First-principles data

Q: What does r2SCAN give for Sc$_2$Se$_5$O$_{13}$ in P$\bar{1}$?
A: The formation energy is -1.57 eV/atom.

Q: What does r2SCAN give for rutile ZnF$_2$ in P4$_2$/mnm?
A: The formation energy is -2.59 eV/atom.
In experiments on ZnF2 (P42/mnm), the formation enthalpy is -764 kJ/mol (tetragonal).

Task: estimate the r2SCAN result for Mn$_4$RuSi$_3$ in P$\bar{3}$1m.
Answer: formation energy -0.42 eV/atom

Task: estimate the r2SCAN result for rock salt SnTe in Fm$\bar{3}$m.
Answer: formation energy -0.27 eV/atom
As measured, it has a formation enthalpy of -14.5 kcal/mol, or -0.314 eV/atom (298 K).

Q: What does r²SCAN+rVV10 give for Pd3Au4 in Immm?
A: The formation energy is -0.10 eV/atom.

Q: What does r2SCAN give for CuGePSe in R3m?
A: The formation energy is -0.20 eV/atom.

Q: What does r2SCAN give for CoAl6 in Cmcm?
A: The formation energy is -0.16 eV/atom.

Q: What does r²SCANh give for Ga$_{16}$Ge$_7$CS$_8$ in I$\bar{4}$?
A: The formation energy is -0.35 eV/atom.

Q: What does r2SCAN give for Gd2TiO5 in Pnma?
A: The formation energy is -3.66 eV/atom.

Task: estimate the r²SCANh result for K2Ag4S3 in C2/m.
Answer: formation energy -0.63 eV/atom

Q: What does r2SCAN give for Ti32ON40 in I4/m (no spin)?
A: The formation energy is -1.71 eV/atom.

Q: What does r2SCAN give for TmCu2Ge2 in I4/mmm?
A: The formation energy is -0.52 eV/atom.

Task: estimate the HSE06 result for Zn$_2$GaAsN$_4$ in I$\bar{4}$.
Answer: formation energy -0.18 eV/atom

Q: What does r²SCAN+rVV10 give for V$_3$Se$_4$ in C2/m?
A: The formation energy is -1.05 eV/atom.

Q: What does r2SCAN give for Hf$_3$SiO$_8$ in I$\bar{4}$2m?
A: The formation energy is -3.59 eV/atom.

Q: What does r²SCAN+rVV10 give for CaPtZn in Imma?
A: The formation energy is -0.78 eV/atom.

Task: estimate the optB86b-vdW result for SnIrSe in Pbca.
Answer: formation energy -0.37 eV/atom

Task: estimate the r2SCAN result for Y3Co2Al9 in Immm.
Answer: formation energy -0.47 eV/atom

Task: estimate the r2SCAN result for Sc$_8$Te in I4/mmm.
Answer: formation energy -0.17 eV/atom

Task: estimate the r2SCAN result for TiNbC$_2$ in R$\bar{3}$m.
Answer: formation energy -0.82 eV/atom

Q: What does PBEsol give for Ti7TaN8 in Fm-3m?
A: The formation energy is -1.83 eV/atom.

Q: What does r²SCAN+rVV10 give for CdSn$_2$As$_2$ in I4$_1$/amd?
A: The formation energy is -0.09 eV/atom.

Task: estimate the r2SCAN result for Mg$_7$NbO$_6$(O$_2$)$_5$ in R3.
Answer: formation energy -1.92 eV/atom

Q: What does r2SCAN give for CrB$_2$ in Immm (without spin polarization)?
A: The formation energy is -0.23 eV/atom.
Experiment gives CrB2 (C32, hexagonal, P6/mmm) a formation enthalpy of -31 kcal/mol, or -0.448 eV/atom.